* SnGe2Si(1 1 0) slab (space group #122): r2SCAN surface energy per unit area 1.08 J/m²
* CdTiSnS4Cl2(0001) slab (space group #156): r2SCAN+rVV10 surface energy per unit area 0.12 J/m²
* Ca2GeSe4(2 1 0) slab (space group #62): r2SCAN surface energy per unit area 0.54 J/m²
* tantalum tungsten carbide TaW3C4 (space group #187), (11-20) slab: r2SCAN surface energy per unit area 3.57 J/m²
* Ca5Fe2N4 (space group P4/ncc), (210) surface: r2SCAN surface energy per unit area 0.91 J/m²
* cobalt beryllium boride Co3Be4B2 (space group #189), (10-10) slab, without spin polarization: r2SCAN surface energy per unit area 2.44 J/m²
* niobium rhenium boride Nb2ReB2 (space group #127), (2 0 1) slab: PBEsol surface energy per unit area 3.28 J/m²
* Nb9Ge2Sb (space group P-3c1), (11-22) surface: r2SCAN surface energy per unit area 2.12 J/m²
* BaSrAg2O4 (space group P4/mmm), (100) surface: r2SCAN surface energy per unit area 0.86 J/m²
* thallium tin bromide TlSn2Br5 (space group #140), (1 0 2) slab: r2SCAN+rVV10 surface energy per unit area 0.21 J/m²
* silver gallium aluminum selenide Ag2GaAlSe4 (space group #82), (1 0 1) slab: r2SCAN+rVV10 surface energy per unit area 0.49 J/m²
* KSr2V4Si2N11 (space group P4bm), (110) surface: r2SCAN (remark: perhaps lowered by a distortion) surface energy per unit area 1.45 J/m²
* In9O8 (space group Fm-3m), (331) surface: r2SCAN surface energy per unit area 0.53 J/m²
* thallium protactinium oxide TlPaO3 (space group #221), (1 0 0) slab: r2SCAN (remark: may be polar) surface energy per unit area 1.34 J/m²
* FeSeS(0 0 1) slab (space group #61), without spin polarization: r2SCAN+rVV10 surface energy per unit area 1.21 J/m²
* orthorhombic LaGaO3 (space group Pnma), (101) surface: r2SCAN (remark: perhaps lowered by a distortion) surface energy per unit area 1.41 J/m²
* LiAlGe (space group F-43m), (331) surface: r2SCAN (remark: may be polar) surface energy per unit area 0.91 J/m²
* MgCdInAsSe2 (space group P3m1), (11-20) surface: r2SCAN surface energy per unit area 0.49 J/m²
* beryllium aluminum fluoride Be2AlF7 (space group #148), (01-18) slab: r2SCAN (remark: perhaps lowered by a distortion) surface energy per unit area 0.74 J/m²
* lithium scandium aluminum sulfide Li2ScAlS4 (space group #5), (0 0 1) slab: r2SCAN surface energy per unit area 0.49 J/m²
* intermetallic Ca2MgPd3(0001) slab (space group #166): r2SCAN surface energy per unit area 1.08 J/m²
* dysprosium zirconium antimonide DyZrSb (space group #139), (0 0 1) slab: r2SCAN surface energy per unit area 0.88 J/m²
* scandium hafnium tantalum boride Sc3Hf2TaB12 (space group #191), (30-34) slab: r2SCAN surface energy per unit area 3.09 J/m²
* BaSrHgSn (space group F-43m), (111) surface: r2SCAN surface energy per unit area 0.49 J/m²
* tantalum iridium boride Ta2IrB2 (space group #127), (3 0 1) slab: r2SCAN surface energy per unit area 3.11 J/m²
* ternary skutterudite Ge3Ir2S3(31-42) slab (space group #148): r2SCAN+rVV10 surface energy per unit area 1.53 J/m²
* Ag2CdSiTe4(2 3 0) slab (space group #31): r2SCAN surface energy per unit area 0.22 J/m²
* rhodium indium phosphide RhInP (space group #216), (3 3 1) slab: r2SCAN (remark: perhaps lowered by a distortion) surface energy per unit area 0.25 J/m²
* AgCuSiTe3(1 1 1) slab (space group #9): r2SCAN (remark: may be polar) surface energy per unit area 0.34 J/m²
* silver lead oxide Ag5Pb2O6 (space group #162), (21-30) slab: r2SCAN surface energy per unit area 0.67 J/m²
* thorium cobalt antimonide ThCoSb (space group #216), (1 0 0) slab, without spin polarization: r2SCAN surface energy per unit area 1.15 J/m²
* lutetium bismuth oxide LuBi3O6 (space group #14), (1 0 0) slab: r2SCAN surface energy per unit area 0.45 J/m²